Calculated properties

Compound, System, Theory, Remark, Result
otherwise H-covered Ge(110), "band of the bend of GeH bonded to three Ge (2 modes per cell) beside the reacting site before the step PH3(g) → PH2* + H* (at two bonded surface atoms (bare Ge and bare Ge)), 1.4 nm² cell", DFT-PBEsol, not checked against measurements, IR intensity per cell with the field normal to the surface 1.2 km/mol
reaction MoCp(CO)2(NO)* → Mo(cyclo[CCHCHCHCH])(CO)2(NO)* + H* on Mo(321) precovered with 1.8 (Cp) per nm², 1.67 nm² cell, harmonic transition-state theory on r2SCAN+rVV10//rev-vdW-DF2, "the same calculation in rev-vdW-DF2 missed its lab check on clean surfaces' barriers; an adsorbed state may be short-lived; may be too fast, as any rise to the separated fragments isn't counted", base-10 logarithm of the forward reaction rate constant in s⁻¹ at 200 °C 3.7; base-10 logarithm of the forward reaction rate constant in s⁻¹ at 300 °C 5.3; base-10 logarithm of the forward reaction rate constant in s⁻¹ at 400 °C 6.5
amorphous InGaZnO_x (In/Ga/Zn molar ratio 2/3/1), "O atom (neighbours Ga at 1.86 Å (which has 4 O), Ga at 1.90 Å (4 O), Ga at 2.09 Å (5 O)), defect-free, quenched sample 7, 1 eV broadening, energy scale calibrated to ZnO's measured peak", r2SCAN with a full core hole, not checked against measurements; a learned potential made the glass, O K-edge σ_abs at peak 1 of 3 1.56 Mb; absolute height of the 2nd of 3 peaks in the oxygen K-edge absorption spectrum 0.87 Mb; O K-edge XANES peak cross-section (peak 3 of 3) 0.52 Mb
ZnSe, "chlorine-indium pair (Cl_{Se}–In_{Zn}), in its lowest form at each charge", DFT-HSE06, not checked against measurements, "ΔE_f (q = 0) at a hydrostatic volume change ΔV/V_0 = -1.5% 70 meV; ΔE_f (q = 0) at a hydrostatic volume change ΔV/V_0 = +1.5% -76 meV; ΔE_f at -2% biaxial strain in the (001) plane, lowest-energy defect orientation, q = 0 -93 meV; ΔE_f at +2% biaxial strain in the (001) plane, lowest-energy defect orientation, q = 0 -157 meV; change in defect formation energy at -1% strain under uniaxial stress along [110] for charge state 0, most favorable orientation -55 meV; change in defect formation energy at +1% strain under uniaxial stress along [110] for charge state 0, most favorable orientation -48 meV"